DFT results

Task: estimate the PBEsol + Landauer transport result for the B20 CoSi(001) / 7 atomic planes of Ti-terminated rock-salt TiN(111) / B20 CoSi(001) junction (bottom layer first, near-coincidence cell with 5, 12 and 5 surface unit cells, strain no more than 2.4%, twist angles between neighbouring crystals' close-packed directions θ_1 = 7°, θ_2 = 7°) (remark: the same calculation in r2SCAN missed its lab check on sharp joins of pure metals; an idealized interface; may not be converged; sensitive to the cell, as the crystal has few channels; its magnetic state is unsure).
Answer: resistance–area product (RA) 44.6 fΩ m², electron reflection coefficient R (mean) 76.5 % and Landauer conductance per unit area 0.01716 ×10¹⁵ S/m²

Q: What does PBEsol + Landauer transport give for the asymmetric 48.9° grain boundary (1 -4 0)/(-10 -2 7) (Σ51) in fcc Rh (remark: the same calculation in r2SCAN missed its lab check)?
A: The resistance–area product (RA) is 0.464 fΩ m², the R̄ (incident from (1 -4 0) grain) is 52.6 %, the R̄ (incident from (-10 -2 7) grain) is 51.7 % and the Landauer conductance per unit area is 1.122 ×10¹⁵ S/m².

Task: estimate the LAK + Landauer transport result for the Σ59 (3 3 10)[1-10] symmetric tilt grain boundary in bcc Nb (remark: the same calculation in r2SCAN missed its lab check).
Answer: resistance–area product (RA) 0.790 fΩ m², electron reflection coefficient R (mean) 59.8 % and Landauer conductance per unit area 0.7571 ×10¹⁵ S/m²

Task: estimate the LAK + Landauer transport result for the Σ17 (223)[1-10] symmetric tilt grain boundary in rock-salt HfN (remark: the same calculation in r2SCAN missed its lab check on pure metals' clean boundaries; a lower structure may exist).
Answer: resistance–area product (RA) 3.62 fΩ m², electron reflection coefficient R (mean) 80.9 % and Landauer conductance per unit area 0.2235 ×10¹⁵ S/m²

Q: What does LAK + Landauer transport give for the asymmetric 61.9° grain boundary (1 -5 5)/(-7 -1 1) (Σ17) in CsCl-type ScAl (remark: the same calculation in r2SCAN missed its lab check on pure metals' clean boundaries; a lower structure may exist; may depend on the cell's size; may not be converged)?
A: The resistance–area product (RA) is 3.84 fΩ m², the R̄ (incident from (1 -5 5) grain) is 59.1 %, the R̄ (incident from (-7 -1 1) grain) is 58.7 % and the Landauer conductance per unit area is 0.1533 ×10¹⁵ S/m².

Q: What does LAK + Landauer transport give for the fcc Cu(111) / about 10 Å of melt-quenched Ta / fcc Cu(111) junction (lowest-energy of 3 small models, layers bottom-up, close-packed directions parallel, leads aligned) (remark: the same calculation in r2SCAN missed its lab check on sharp joins of pure metals; a learned potential made the glass; the film is partly ordered)?
A: The resistance–area product (RA) is 2.57 fΩ m², the electron reflection coefficient R (mean) is 74.1 % and the Landauer conductance per unit area is 0.2887 ×10¹⁵ S/m².

Task: estimate the PBEsol + Landauer transport result for the asymmetric 35.4° grain boundary (1 -4 1)/(-11 -4 5) (Σ27) in fcc Ir (remark: the same calculation in r2SCAN missed its lab check; a form of nearly equal energy has another resistance).
Answer: resistance–area product (RA) 0.610 fΩ m², R̄ (incident from (1 -4 1) grain) 56.0 %, R̄ (incident from (-11 -4 5) grain) 55.2 % and Landauer conductance per unit area 0.9108 ×10¹⁵ S/m²

Task: estimate the LAK + Landauer transport result for the CsCl-type IrAl(110) / about 10 Å of melt-quenched TiN / CsCl-type IrAl(110) junction (the lowest in energy of 3 small samples, listed from the bottom up, close-packed rows parallel) (remark: the same calculation in r2SCAN missed its lab check on sharp joins of pure metals; a learned potential made the glass).
Answer: resistance–area product (RA) 19.4 fΩ m², electron reflection coefficient R (mean) 84.5 % and Landauer conductance per unit area 0.04364 ×10¹⁵ S/m²